Within ωB97M-V/SMD//B3LYP-D4 with 12 explicit outer waters, the uncharged aqueous species [Ba(OH)₂(H₂O)₆] (eight-coordinate square antiprism, spin singlet) is found to have a mean total intrinsic atomic orbital charge on the outer waters of -0.03 e.